DFT results

compound  system  theory  remark  Ta effective coordination number  largest tantalum shift from the ideal position [angstrom]  average Er–ligand bond length [angstrom]  shortest Er bond length [angstrom]  Er effective coordination number  largest erbium shift from the ideal position [angstrom]
(Er, Ta) co-doped anatase TiO2 (1 Er_Ti + 1 Ta_Ti in 16 f.u.)  minimum-energy configuration among those examined, symmetry P1, at zero applied stress  r2SCAN+rVV10  not checked against measurements  6  0.11  2.144  2.102  5.9  0.05